Calculations on an ordered monolayer of the silanetriol C11H26O3Si (O-H* + R-Si(OH)3 → O-Si(OH)2R* + H2O, R = undecyl) on β-Si3N4(0001) with 6.0 OH and 6.0 NH per nm² (4 molecules per nm², 2 per cell) with BEEF-vdW on rev-vdW-DF2 geometries (remark: not checked against measurements; the silanes aren't cross-linked) yield a ΔE_rxn per molecule (vs uncoated surface + gas, negative if favourable) of -0.82 eV.
With r2SCAN+rVV10 on rev-vdW-DF2 geometries, we obtain for an ordered monolayer of the carboxylic acid C13H10O2 (R-COOH → RCOO* + ½ H2, R = biphenyl-4-yl) on bare Mo(110) surface (molecules packed at 3.58 per nm², 1 to a cell) (remark: not checked against measurements; a carboxylate has bent over, and binds through its carbon too) a ΔE_rxn per molecule (vs uncoated surface + gas, negative if favourable) of -3.10 eV.